First-principles data

compound & symmetry & case & method & remark & result \\
\hline
monoclinic MgPb (100) surface & C2/m & 11.0 Å film & GGA-PBEsol & - & work function 3.9 eV \\
half-Heusler ScPtSb & - & neutral antisite platinum on the scandium sublattice (Pt_Sc), 24-atom cell, from the pure elements & GGA-PBE & - & defect formation energy 4.2 eV \\
rhombohedral Al₂PSb (11-20) surface & R3m & 12.4 Å film & PBE0@PBE & - & theoretical smallest direct gap 2.337 eV \\
monoclinic Hf₂VTiSi₄ & Pm & scandium dopant on a vanadium site (Sc_V), 1 in 4 & GGA-PBEsol & - & substitution energy -1.1 eV \\
rhombohedral MgHgSeTe (11-20) surface & R3m & 6.7 Å film & r²SCAN & - & theoretical band gap 1.7 eV \\
orthorhombic ZrO₂ & Ccce & under -3.6% of biaxial strain in the (110) plane & GGA-PBE & - & lattice constant a 4.939 Å; lattice constant b 5.197 Å; lattice constant c 5.090 Å \\
trigonal Cu₂InAlO₄ & P-3m1 & silicon dopant on an aluminum site (Si_Al), 1 in 4 & PET-OMat-S (machine-learned potential) & - & substitution energy 2.7 eV \\
orthorhombic AuP₂I & Pmma & - & PET-OMAD-S (machine-learned potential) & doubtful: it relaxed to a cell whose proportions differ from the given one's by over 8% & energy of formation 0.1 eV/atom \\